Calculated properties

Q: What does LDA give for GeSi$_2$Sn (P$\bar{4}$m2) (-0.5% biaxial strain parallel to (110))?
A: The energy difference ΔE with respect to the unstrained lattice is 0.486 meV per atom and the average in-plane stress (tensile positive) is -0.644 GPa.